| crystal | symmetry | case | method | remark | result |
|---|---|---|---|---|---|
| clean Ru(0001) | - | tetrakis(tert-butoxo)hafnium adsorbed on a full inhibitor layer of bis(dimethylamino)dimethylsilane (bound by SiMe2(NMe2)2 → SiC6H17N2* + ½ H2; 1.9 per nm²), 1.57 nm² cell | rev-vdW-DF2//r2SCAN+rVV10 | not checked against measurements | molecular ΔE_ads (negative for binding) -0.76 eV |
| Mo | Im-3m | under a constant hydrostatic tension of 2 GPa, in tension along [111], other stresses relaxed, stress and strain counted from the hydrostatic state | r2SCAN | past the first instability in r2SCAN | transverse strain along [1-10] at 22.5% tensile strain -5.9 %; transverse strain along [1-10] at 25% tensile strain -6.5 %; transverse strain along [1-10] at 27.5% tensile strain -7.2 % |
| a-InGaZnO4 at a low density of 4.75 g/cm³ | - | O atom (bonded to 3 Ga; 1.71 Å from the defect) at interstitial H (charge +1; as a hydroxyl; nearest metals Ga at 2.3 Å, Ga at 2.6 Å, In at 2.7 Å, Ga at 2.9 Å and Ga at 3.1 Å) | r2SCAN | such values missed their lab check; a learned potential made the glass; includes a lasting rearrangement of the glass | electric quadrupole coupling constant C_Q of the O-17 nucleus 4.48 MHz; quadrupole asymmetry parameter η 0.74 |
| α-cristobalite SiO2(101) with 2.4 OSiMe3 and 2.4 OH per nm² | - | reacted hexafluoroacetylacetone (enol) (turned into C6H5F6O2 (with CH3 from the slab, on Si)), coverage 0.61 per nm² | r2SCAN on r2SCAN+rVV10 geometries | one of several forms of this termination; other products may be lower | change in vacuum level on adsorption (after minus before) 0.73 eV |